Calculations on an O vacancy (charge +1; the missing O was bonded to 1 In, 1 Ga and 2 Zn; nearest metals Zn at 1.6 Å, Ga at 1.9 Å, Zn at 2.3 Å, In at 3.0 Å and Ga at 3.2 Å) in amorphous-phase InGaZnO<sub>4</sub> with HSE06 (remark: not checked against measurements; a learned potential made the glass; the structure isn't a minimum in HSE06) yield an energy of charge state q minus the mean energy of states q−1 and q+1 (q is never stable when positive) of 1.08 eV.